Calculated properties

We ran r2SCAN on HSE06 geometries on Mn on Si's site in 4H-SiC (space group P63mc) (4H polytype, charge -1, spin 2, on the quasi-cubic site of Si, about Cs symmetry, nucleus: C with 3 Si at 1.85 to 1.87 Å and 1 Mn at 2.01 Å, 2.01 Å from the atom with the most spin) (remark: in a test radical the isotropic part was over 25% off the all-electron value) and found that its isotropic ¹³C hyperfine coupling a is -14.2 MHz and its axial ¹³C hyperfine coupling b (A∥ = a + 2b) is -2.24 MHz.
When the complex formed by substitutional B and a lattice vacancy in cubic diamond (carbon) (charge 0, spin 1/2, about Cs symmetry, nucleus: C with 4 C at 1.54 to 1.56 Å, 2.44 Å from the atom with the most spin, mean of 2 alike, the higher in isotropic coupling's size of 2 such) is calculated with PBEsol on HSE06 geometries (remark: may be spin-contaminated), the isotropic ¹³C hyperfine coupling a is 19.8 MHz, the axial ¹³C hyperfine coupling b (A∥ = a + 2b) is 3.24 MHz and the net spin on the atom (in its Voronoi cell) is 0.025 electrons.